DFT results

Q: What does optB88-vdW//r²SCAN+rVV10 give for the reaction MoCl5 → MoCl4* + Cl* at a full inhibitor layer of iodoethane (bound by EtI → C2H5* + I*; 1.7 per nm²) on bare TiN(100) (1.78 nm² cell) (remark: not checked against measurements; its electronic state is in doubt; the inhibitors move aside, over an unknown barrier)?
A: The apparent barrier (transition state vs. separated reactants) is -4.09 eV, the ETS − EIS, with the adsorbed state as initial state (IS) is 0.89 eV, the transition-state destabilization by the inhibitor (positive if raised), inhibited minus uninhibited surface at their respective best sites is 0.98 eV and the ΔE, separated reactants → adsorbed products is -4.81 eV.